Calculated properties

Within DFT-PBEsol, Li3Au [Fm-3m] (+3% uniaxial strain along [001]) is found to have a uniaxial stress (tension positive) of 0.134 GPa.